rVV10 predicts that SBr (Aea2, orthorhombic) (remark: doubtful: it relaxed to a cell whose proportions differ from the given one's by over 8%; without LO-TO splitting) has a highest optical phonon frequency at Γ of 538 1/cm.

r²SCAN+D3(BJ) gives V2TeSe3 (P-3m1, trigonal) a density of 5.925 g cm⁻³, an average nearest-neighbour interatomic distance of 2.531 Å, a lattice constant a of 6.907 Å, a c-axis lattice parameter of 6.327 Å, a mean interatomic distance between tellurium and its 3 nearest neighbouring atoms of 2.685 Å and a mean interatomic distance between selenium and its 3 nearest neighbouring atoms of 2.500 Å.

GGA-PBEsol gives potassium azide (P4/mmm, tetragonal) an electron band mass of 0.69 mₑ.

GFN1-xTB (tight binding) predicts that zirconium disulphide (Fd-3m, cubic) has a calculated bandgap of 0.80 eV. When ZrS2 (P-3m1) is measured, the band gap is 1.82 eV.